Crystal  Symmetry  Method  Remark  Energy of mixing from La2GaSi3 and La2GaGe3 in the Imm2 structure [meV/atom]
La4Ga2SiGe5  C2  PBEsol  doubtful: the cell and its end members may not have kept one structure  1.003